Q: What does MS-PBEl give for ScPdAuSn (F-43m)?
A: The cell volume per atom is 18.4 Å³ per atom.

Task: estimate the HSE result for YTaAs (I4/mmm).
Answer: cell volume per atom 20.3 Å³ per atom